Calculations on the (100) surface of Ga2BAs3 (I-4m2) (5.6 Å film) with LDA yield a work function of 5.17 eV.
With rVV10, we obtain for Er at the Bi position (site 2 of 2) in GeBi4Te7 (P-3m1, No. 164) (1 out of 12) a lattice constant a of 4.448 Å, a lattice constant c of 24.27 Å, a mean distance from the doped site to its 6 nearest neighbours of 3.137 Å and a change in volume per atom of -0.016 %.
Calculations on the (111) surface of Mg6Si2N (Fm-3m) (4.9 Å film) with r2SCAN yield a work function of 3.52 eV.
Calculations on Pb substituting for Ga in Mg4RhGa (I4/mcm) (1 in 4) with HSE06 (remark: doubtful: it includes the strain energy of another functional's geometry) yield a substitution energy of 0.46 eV.